| Crystal | Symmetry | System | Theory | Surface energy γ [J/m²] |
|---|---|---|---|---|
| Sc5SbSe5 | Cm | (131) surface | r²SCAN | 0.5 |
| Ni3RhGa4 | P4/mmm | (110) surface, no spin | GGA-PBEsol | 1.3 |